DFT results

a-SiO2 functionalized with OH at 4.1 groups/nm², surface O atom (bonded to Si, and to Al of the adsorbate; level with the adsorbate-free surface's top heavy atom; one of 2 alike) beside the adsorbed product of the step O-H* + O-AlEt2* → (O)2AlEt* + C2H6 (earlier: AlEt3 monomer binds at O-H and loses Et as C2H6), 0.69 nm⁻² coverage by r2SCAN+rVV10 (remark: one small patch, and a learned potential made the glass; the surface is metastable, as it has a lower form; the product may have lower forms) -> oxygen–silicon bond length 1.59 Å, distance from surface O to the bonded Al atom of the adsorbate 1.69 Å
Si0.5Ge0.5(100)-(2×1), with one H on each dimer atom, O atom (bonded to 2 Si of the surface) of reacted MoO2Cl2 (split into Cl2HMoO (with H from the slab, on Ge) and O (on Si)), coverage 0.82 per nm² by r2SCAN+rVV10 (remark: one random arrangement of the alloy; other products may be lower) -> O–Si bond length to the surface 1.63 Å, z coordinate relative to the highest non-hydrogen atom of the slab without adsorbate -1.4 Å
beta-Si3N4, Si_N-O_N, C1 geometry, q = -1 by RPBE at r2SCAN's lattice -> length of the shortest O–Si bond at the defect center 1.611 Å
4H-SiC(0001) with a monolayer of OH (one on each top Si site), surface O atom (bonded to Si, and to Hf of the adsorbate; level with the adsorbate-free surface's top heavy atom) beside the adsorbed product of the step O-H* + HfCl4 → O-HfCl3* + HCl, 1.02 nm⁻² coverage by r2SCAN+rVV10 (remark: an idealized termination; the product may have lower forms) -> oxygen–silicon bond length 1.62 Å, distance from surface O to the bonded Hf atom of the adsorbate 1.97 Å